## La-substituted Pbca Hf0.5Zr0.5O2 (antipolar orthorhombic), La/(all cations) = 6.25%, compensating O vacancy site fraction = 1.56%, in-plane cell vectors of the polar phase's (111) plane scaled by +2% biaxial strain, own orientation of lowest energy, one special quasi-random Hf15Zr15La2O63 cell
LDA results
remark: not checked against measurements
shortest axis of the pseudocubic unit cell: 5.043 Å
median of the three pseudocubic lattice parameters: 5.090 Å
longest pseudocubic lattice parameter: 5.257 Å